First-principles data

[MACE-MPA-0 (machine-learned potential)] SnPb₃Te₃S [P4/mmm] (remark: doubtful: the cell and its end members may not have kept one structure): E_mix (ref. Pb₃SnS₄ and Pb₃SnTe₄, both P4/mmm) = 51.17 meV per atom
[LDA (VWN)] SnPb₃Te₂S₂ [P4/mmm] (remark: doubtful: it includes the strain energy of another functional's geometry): E_mix (ref. Pb₃SnS₄ and Pb₃SnTe₄, both P4/mmm) = 86.29 meV per atom